DFT results

r2SCAN+rVV10 predicts that monoclinic InTl₃Na₂I₆ (C2/m) has a mean Bader basin volume (Na) of 10.6 Å³, a mean Bader basin volume (Tl) of 33.6 Å³, a mean Bader basin volume (In) of 31.1 Å³ and a mean Bader basin volume (I) of 51.9 Å³.
r²SCAN gives orthorhombic GaVNb (Imma) a mean Bader basin volume (Nb) of 17.2 Å³, a mean Bader basin volume (V) of 12.5 Å³ and a mean Bader basin volume (Ga) of 16.3 Å³.
r²SCAN gives cubic Zn₁₆Ni₇Ti₆ (Fm3̄m) a mean Bader basin volume (Ti) of 12.6 Å³, a mean Bader basin volume (Ni) of 13.9 Å³ and a mean Bader basin volume (Zn) of 13.8 Å³.
r2SCAN+rVV10 predicts that Ag2GeF8 (C2/m) has a mean Bader basin volume (Ag) of 15.2 Å³, a mean Bader basin volume (Ge) of 5.4 Å³ and a mean Bader basin volume (F) of 13.2 Å³.
r²SCAN predicts that tetragonal Pd₄NiCa₂Ge₃ (P4̄m2) has a mean Bader basin volume (Ca) of 13.6 Å³, a mean Bader basin volume (Ni) of 14.8 Å³, a mean Bader basin volume (Pd) of 20.9 Å³ and a mean Bader basin volume (Ge) of 18.4 Å³.
r²SCAN predicts that tetragonal Au₂YGe₂ (I4/mmm) has a mean Bader basin volume (Y) of 16.9 Å³, a mean Bader basin volume (Au) of 22.5 Å³ and a mean Bader basin volume (Ge) of 18.5 Å³.
r²SCAN gives tetragonal Ru₂Mg₅La (P4₂/ncm) a mean Bader basin volume (La) of 24.5 Å³, a mean Bader basin volume (Mg) of 9.3 Å³ and a mean Bader basin volume (Ru) of 48.8 Å³.
r2SCAN+U predicts that rhombohedral CoLaO₃ (R3̄c) has a mean Bader basin volume (La) of 16.7 Å³, a mean Bader basin volume (Co) of 7.0 Å³ and a mean Bader basin volume (O) of 10.7 Å³.
r2SCAN+rVV10 gives FeVSe4 (Cm) a mean Bader basin volume (Fe) of 10.2 Å³, a mean Bader basin volume (V) of 9.3 Å³ and a mean Bader basin volume (Se) of 24.5 Å³.
r²SCAN gives SrRhBN (P4/nmm) a mean Bader basin volume (Sr) of 16.6 Å³, a mean Bader basin volume (Rh) of 17.2 Å³, a mean Bader basin volume (B) of 5.5 Å³ and a mean Bader basin volume (N) of 17.6 Å³.
r²SCAN gives cubic CuPdMgGe (F4̄3m) a mean Bader basin volume (Mg) of 5.3 Å³, a mean Bader basin volume (Pd) of 20.5 Å³, a mean Bader basin volume (Cu) of 15.1 Å³ and a mean Bader basin volume (Ge) of 17.7 Å³.
r²SCAN gives orthorhombic Pd₃Ca₄Si (Pmm2) a mean Bader basin volume (Ca) of 15.3 Å³, a mean Bader basin volume (Pd) of 33.8 Å³ and a mean Bader basin volume (Si) of 30.8 Å³.
r2SCAN+rVV10 predicts that triclinic CdN₄H₁₀S₂O₈ (P1̄) has a mean Bader basin volume (Cd) of 14.5 Å³, a mean Bader basin volume (N) of 11.6 Å³, a mean Bader basin volume (H) of 2.5 Å³, a mean Bader basin volume (S) of 3.6 Å³ and a mean Bader basin volume (O) of 15.9 Å³.
r2SCAN+rVV10 gives trigonal PdNi₂Te₆ (P3̄1m) a mean Bader basin volume (Ni) of 12.6 Å³, a mean Bader basin volume (Pd) of 18.3 Å³ and a mean Bader basin volume (Te) of 27.7 Å³.
r²SCAN predicts that cubic Mg₂₄Tb₅ (I4̄3m) has a mean Bader basin volume (Tb) of 26.0 Å³ and a mean Bader basin volume (Mg) of 21.1 Å³.
r²SCAN predicts that tetragonal NiTa₄Si (P4/mcc) has a mean Bader basin volume (Ta) of 16.1 Å³, a mean Bader basin volume (Ni) of 14.1 Å³ and a mean Bader basin volume (Si) of 16.3 Å³.
r²SCAN predicts that monoclinic PuPa₂LiS₄ (P2/m) has a mean Bader basin volume (Li) of 3.8 Å³, a mean Bader basin volume (Pa) of 21.8 Å³, a mean Bader basin volume (Pu) of 20.1 Å³ and a mean Bader basin volume (S) of 25.1 Å³.
r2SCAN+rVV10 gives PdS2 (C2/m) a mean Bader basin volume (Pd) of 17.3 Å³ and a mean Bader basin volume (S) of 19.6 Å³.
r²SCAN predicts that Rb2KIrF6 (C2/m) has a mean Bader basin volume (Rb) of 26.5 Å³, a mean Bader basin volume (K) of 17.7 Å³, a mean Bader basin volume (Ir) of 13.8 Å³ and a mean Bader basin volume (F) of 15.6 Å³.
r²SCAN gives CaRhBi (Pnma) a mean Bader basin volume (Ca) of 14.1 Å³, a mean Bader basin volume (Rh) of 25.8 Å³ and a mean Bader basin volume (Bi) of 29.4 Å³.
r²SCAN predicts that LaY2ZrO (P4/mmm) has a mean Bader basin volume (La) of 27.7 Å³, a mean Bader basin volume (Y) of 20.1 Å³, a mean Bader basin volume (Zr) of 38.1 Å³ and a mean Bader basin volume (O) of 12.8 Å³.
r2SCAN+U+rVV10 gives monoclinic TiNaBr₄ (P2/m) a mean Bader basin volume (Na) of 9.2 Å³, a mean Bader basin volume (Ti) of 10.6 Å³ and a mean Bader basin volume (Br) of 37.1 Å³.
r2SCAN+rVV10 gives monoclinic PdNiS₄ (C2/c) a mean Bader basin volume (Ni) of 12.1 Å³, a mean Bader basin volume (Pd) of 18.6 Å³ and a mean Bader basin volume (S) of 19.7 Å³.
r²SCAN gives rhombohedral PtBa₄O₆ (R3̄c) a mean Bader basin volume (Ba) of 23.7 Å³, a mean Bader basin volume (Pt) of 12.6 Å³ and a mean Bader basin volume (O) of 14.2 Å³.